First-principles data

[r²SCAN on HSE06 geometries] monoclinic ZrO2 (P2_1/c), point defect Mg_Zr, charge -1, spin 1/2, about C1 symmetry, nucleus: O with 1 Mg at 2.18 Å and 2 Zr at 2.20 to 2.25 Å, with the most spin (remark: this charge is never the stable one): quadrupole coupling eQVzz/h of ¹⁷O = -13.8 MHz, net spin on the atom (in its Voronoi cell) = 0.800 electrons
[ωB97M-V/C-PCM//B3LYP-D4] aqueous reaction in which H3PO4 breaks the Sn-O bond of the Sn(OH)3-OSn(OH)2CH3 cluster (a model for a tin-oxo metal oxide resist), explicit solvation by 3 extra H2O, etchant conc. 1 M, alternate mechanism to the lowest found, via initial addition of the new ligand to the metal (remark: this method missed its lab check; rough, as a constrained structure stands in for a saddle; the metal has fewer neighbors than in many solids, so may react far more easily than its film; the metal may hold too few waters; ωB97M-V's barriers on metals are below measured ones; forms with a further bridge, which can be much lower, were left out): Gibbs energy barrier at 25 °C (largest rise from the reactants or any minimum reached first) = 58.9 kJ/mol